Sr2Pt4In3 [Cmce] | r²SCAN | coherence length ξ of the defect-free superconductor calculated with the r2SCAN functional 2295 nm | λ<sub>L</sub> (clean limit, r2SCAN) 65 nm | r2SCAN-calculated λ × mean-squared phonon energy 44 meV² | logarithmic average phonon frequency ω<sub>log</sub> in r2SCAN 7.5 meV
NdRhGe<sub>3</sub> [I4mm] | r²SCAN | coherence length ξ of the defect-free superconductor calculated with the r2SCAN functional 1617 nm | λ<sub>L</sub> (clean limit, r2SCAN) 57 nm | r2SCAN-calculated λ × mean-squared phonon energy 118 meV² | logarithmic average phonon frequency ω<sub>log</sub> in r2SCAN 13.8 meV
Pd<sub>8</sub>GaGe<sub>2</sub> [C2/m] | r²SCAN | coherence length ξ of the defect-free superconductor calculated with the r2SCAN functional 1256 nm | λ<sub>L</sub> (clean limit, r2SCAN) 50 nm | product λ⟨ω²⟩ of EPC constant and mean square phonon frequency 65.3 meV² | logarithmic average phonon frequency ω<sub>log</sub> in r2SCAN 7.2 meV
SrCaAl<sub>4</sub> [F-43m] | r²SCAN | coherence length ξ of the defect-free superconductor calculated with the r2SCAN functional 1949 nm | λ<sub>L</sub> (clean limit, r2SCAN) 42 nm | r2SCAN-calculated λ × mean-squared phonon energy 231 meV² | logarithmic average phonon frequency ω<sub>log</sub> in r2SCAN 21.9 meV
YPt<sub>2</sub>In [P6<sub>3</sub>/mmc] | r²SCAN | coherence length ξ of the defect-free superconductor calculated with the r2SCAN functional 1343 nm | λ<sub>L</sub> (clean limit, r2SCAN) 49 nm | r2SCAN-calculated λ × mean-squared phonon energy 69 meV² | logarithmic average phonon frequency ω<sub>log</sub> in r2SCAN 10.5 meV
Sc<sub>2</sub>BiO [P4/nmm] | r²SCAN | coherence length ξ of the defect-free superconductor calculated with the r2SCAN functional 2097 nm | London penetration depth λ<sub>L</sub> in the clean limit 71 nm | r2SCAN-calculated λ × mean-squared phonon energy 251 meV² | logarithmic average phonon frequency ω<sub>log</sub> in r2SCAN 18.0 meV
Pd<sub>5</sub>Si<sub>2</sub> [C2/c] | r²SCAN | coherence length ξ of the defect-free superconductor calculated with the r2SCAN functional 4069 nm | λ<sub>L</sub> (clean limit, r2SCAN) 60 nm | r2SCAN-calculated λ × mean-squared phonon energy 116 meV² | ω<sub>log</sub> 9.9 meV
Mo<sub>3</sub>NiB<sub>3</sub> [Cmcm] | r²SCAN | coherence length ξ of the defect-free superconductor calculated with the r2SCAN functional 2268 nm | λ<sub>L</sub> (clean limit, r2SCAN) 59 nm | r2SCAN-calculated λ × mean-squared phonon energy 583 meV² | ω<sub>log</sub> 32.3 meV